Q: What does HSEsol give for La$_3$Mg$_4$Tb (P4/mmm)?
A: The magnetization M is 0.84 μB per atom.

Task: estimate the BEEF-vdW result for CoFe$_3$Mn$_3$Pt (P4mm) ((001) biaxial strain, ε = +0.75%) (remark: doubtful).
Answer: magnetization M 0.72 μB per atom

Q: What does PBEsol+U+SOC give for RbFeO6I (P312) (at 20 GPa)?
A: The magnetization M is 0.22 μB per atom.

Q: What does LAK give for rock-salt CoO ((110) biaxial strain, ε = +0.8%) (remark: not the ground state)?
A: The magnetization M is 1.50 μB per atom.

Q: What does PBEsol+SOC give for Br$_6$Rb$_2$U (Fm$\bar{3}$m) ((001) biaxial strain, ε = +1.5%)?
A: The magnetization M is 0.18 μB per atom.

Q: What does r2SCAN give for CoGaHfPd (F$\bar{4}$3m)?
A: The magnetization M is 0.45 μB per atom.

Task: estimate the HSE06 result for CoCs$_5$O$_2$S (P4/mmm).
Answer: magnetization M 0.22 μB per atom

Task: estimate the PBEsol result for MnPtNi2N (P4/mmm) (spins up-up-down).
Answer: magnetization M 0.27 μB per atom

Q: What does PBEsol give for FeInY (C2/m) (under 4 GPa)?
A: The magnetization M is 0.14 μB per atom.

Q: What does HSE06 give for Cs$_3$FeO$_4$ (I4/mmm)?
A: The magnetization M is 0.62 μB per atom.

Q: What does r2SCAN-L give for AgCo (R$\bar{3}$m) ((0001) biaxial strain, ε = +1.6%)?
A: The magnetization M is 0.87 μB per atom.

Task: estimate the r2SCAN result for FeIn$_2$O$_6$Sn (R$\bar{3}$) (AFM, alternating (10$\bar{1}$1) planes).
Answer: magnetization M 0.00 μB per atom

Q: What does PBEsol give for Cu$_8$Ga$_4$HfMn$_2$Ti (I4/mmm)?
A: The magnetization M is 0.47 μB per atom.

Q: What does optPBE-vdW give for IrO$_{12}$Y$_6$ (R$\bar{3}$) (uniaxially strained by +1.5% along [0001])?
A: The magnetization M is 0.16 μB per atom.

Q: What does PBEsol give for Co$_9$Fe$_2$Pd (P3m1) (uniaxially strained by -1% along [0001])?
A: The magnetization M is 1.62 μB per atom.

Q: What does PBEsol+SOC give for FNa$_2$S$_2$V (C2/m) (under 16 GPa)?
A: The magnetization M is 0.00 μB per atom.

Q: What does r2SCAN give for USiS (P4/nmm)?
A: The magnetization M is 0.76 μB per atom.

Task: estimate the PBEsol result for MnW$_5$ (Cmmm) (AFM, alternating (001) planes).
Answer: magnetization M 0.00 μB per atom

Task: estimate the r2SCAN result for Li2USe3 (C2/m).
Answer: magnetization M 0.33 μB per atom

Q: What does PBEsol+SOC give for H$_6$Rb$_3$Ru (Fm$\bar{3}$m) (under 3 GPa)?
A: The magnetization M is 0.09 μB per atom.

Q: What does r2SCAN give for IrFePt₆ (No. 164)?
A: The magnetization M is 0.79 μB per atom.

Q: What does BEEF-vdW give for Al$_2$CoIr$_2$Ti$_2$V (I$\bar{4}$)?
A: The magnetization M is 0.39 μB per atom.

Q: What does r2SCAN+rVV10 give for alpha-NiMoO4 (C2/m) (+2.4% biaxial strain in the (001) plane, other dimensions held)?
A: The magnetization M is 0.33 μB per atom.

Q: What does PBEsol give for GeLaMn (Pmmn) (up-down-up-down spin configuration)?
A: The magnetization M is 0.00 μB per atom.